{"formula": "isolated HfO₂(111) slab of 5 cation planes built from the cubic P4̄3m phase", "case": "substitutional NH on O sites, 2 per side per 44 Å² cell", "xc": "LDA on r2SCAN+rVV10 geometries", "remark": "not checked against measurements", "E(parent bulk) − E(monoclinic P21/c bulk) [meV per cation]": 127.7}
{"formula": "T-phase (P42/nmc) ZrO₂ (100) film with 8 layers of metal ions and vacuum on both sides", "case": "reference cell for hkl: 3.6 × 3.6 × 5.2 Å, O → NH substitutions per face: 3 per 37 Å²", "xc": "LDA on r2SCAN+rVV10 geometries", "remark": "not checked against measurements", "E(parent bulk) − E(monoclinic P21/c bulk) [meV per cation]": 54.7}
{"formula": "unsupported 5-cation-layer Hf₀.₅Zr₀.₅O₂ (111) slab cleaved from the centrosymmetric orthorhombic Pbcn phase", "case": "bare slab with cations ordered in alternating Hf and Zr planes, Miller indices for a 4.9 × 5.7 × 5.2 Å cell", "xc": "one-shot HSE06 on r2SCAN+rVV10 orbitals and geometries", "remark": "not checked against measurements", "E(parent bulk) − E(monoclinic P21/c bulk) [meV per cation]": 82.2}